Calculated properties

| crystal | symmetry | functional | cell volume per atom [Å^3/atom] |
|---|---|---|---|
| AlSe | No. 187 | r2SCAN+rVV10 | 25 |